Computed values

At the rev-vdW-DF2 level, Al(CH3)2Cl* → Al(CH3)Cl* + CH3* on Cp-precovered (3.0 nm⁻²) Al/Sc-terminated Al3Sc(111) (surface cell area 2.03 nm²) (remark: the surface itself rearranges; may include a further rebuilding of the surface) shows an Al-C separation at the saddle point for the dissociating bond of 2.52 Å, a magnitude of the TS imaginary frequency with the slab atoms held fixed of 62 cm^-1, a q_ads(TS), net Bader charge of -1.19 e and a change in forward activation energy on including zero-point energy of -0.02 eV.